Simulation summary

crystal & space group & functional & result \\
\hline
MnAsSe & P2_1/c & r2SCAN & nearest neighbours (As–Se) 2.41 Å; nearest neighbours (Mn–As) 2.59 Å \\
Cs2TlP & Imm2 & r2SCAN+rVV10 & nearest neighbours (Tl–P) 2.72 Å; nearest neighbours (Cs–P) 3.52 Å \\
RbKCa2Sb2 & P4mm & r2SCAN+rVV10 & nearest neighbours (Ca–Sb) 3.14 Å; nearest neighbours (K–Sb) 3.60 Å; nearest neighbours (Rb–Sb) 3.62 Å \\
Ti6CuBi2 & P-62m & r2SCAN & nearest neighbours (Ti–Cu) 2.48 Å; nearest neighbours (Ti–Bi) 2.88 Å \\
Ti3IrPdIn3 & P-6 & r2SCAN & nearest neighbours (Ti–Ir) 2.63 Å; nearest neighbours (Ti–Pd) 2.77 Å; nearest neighbours (Pd–In) 2.84 Å \\
HfRh6Ge4 & P-6m2 & r2SCAN & nearest neighbours (Rh–Ge) 2.41 Å; nearest neighbours (Hf–Rh) 3.03 Å \\
C10H13BrO2 & P2_1 & r2SCAN+rVV10 & nearest neighbours (C–H) 1.09 Å; nearest neighbours (C–O) 1.23 Å; nearest neighbours (C–C) 1.35 Å; nearest neighbours (C–Br) 1.97 Å \\
Rb2Na4Be2O5 & P4_2/mnm & r2SCAN & nearest neighbours (Be–O) 1.56 Å; nearest neighbours (Na–O) 2.23 Å; nearest neighbours (Rb–O) 2.72 Å \\
La2YHfP4 & P2/m & r2SCAN & nearest neighbours (Hf–P) 2.71 Å; nearest neighbours (Y–P) 2.82 Å; nearest neighbours (La–P) 2.93 Å \\
U2Mo & Fmmm & r2SCAN & nearest neighbours (U–U) 2.66 Å; nearest neighbours (U–Mo) 2.87 Å \\
HfSiAs & P4/nmm & r2SCAN & nearest neighbours (Si–Si) 2.54 Å; nearest neighbours (Hf–As) 2.72 Å \\
CaYSi2 & Amm2 & r2SCAN & nearest neighbours (Si–Si) 2.46 Å; nearest neighbours (Y–Si) 3.00 Å; nearest neighbours (Ca–Si) 3.02 Å \\
RbNpTaO6 & Imma & r2SCAN+U & nearest neighbours (Ta–O) 1.95 Å; nearest neighbours (Np–O) 2.04 Å; nearest neighbours (Rb–O) 3.20 Å \\
Sr2CeTaO6 & P2_1/c & r2SCAN+U & nearest neighbours (Ta–O) 2.00 Å; nearest neighbours (Ce–O) 2.35 Å; nearest neighbours (Sr–O) 2.50 Å \\
Y5Rh4Ge10 & P4/mbm & r2SCAN & nearest neighbours (Rh–Ge) 2.43 Å; nearest neighbours (Ge–Ge) 2.46 Å; nearest neighbours (Y–Ge) 2.92 Å \\
Hf3AuIn2 & P4/mmm & r2SCAN & nearest neighbours (Hf–Au) 2.95 Å; nearest neighbours (Hf–Hf) 3.10 Å; nearest neighbours (In–In) 3.10 Å \\
LuY5S6 & C2/m & r2SCAN & nearest neighbours (Lu–S) 2.70 Å; nearest neighbours (Y–S) 2.75 Å \\
YAgZn2 & Fm-3m & r2SCAN & nearest neighbours (Ag–Zn) 2.87 Å; nearest neighbours (Y–Zn) 2.87 Å \\
CsAc(SeO4)2 & P-3 & r2SCAN & nearest neighbours (Se–O) 1.62 Å; nearest neighbours (Ac–O) 2.49 Å; nearest neighbours (Cs–O) 3.36 Å \\
C14H18O6 & P-1 & r2SCAN+rVV10 & nearest neighbours (H–O) 1.01 Å; nearest neighbours (C–H) 1.08 Å; nearest neighbours (C–O) 1.23 Å \\
Sr2SbH & P4/nmm & r2SCAN+rVV10 & nearest neighbours (Sr–H) 2.46 Å; nearest neighbours (Sb–H) 3.30 Å \\
IrAgZn4 & C2/m & r2SCAN & nearest neighbours (Zn–Zn) 2.58 Å; nearest neighbours (Ir–Zn) 2.61 Å; nearest neighbours (Ag–Zn) 2.73 Å \\
Ti4Ir3Zn & Fmmm & r2SCAN & nearest neighbours (Ti–Ir) 2.67 Å; nearest neighbours (Ti–Zn) 2.71 Å \\
Nb6RuZn & I4/mmm & r2SCAN & nearest neighbours (Nb–Nb) 2.80 Å; nearest neighbours (Nb–Ru) 2.80 Å; nearest neighbours (Nb–Zn) 2.80 Å \\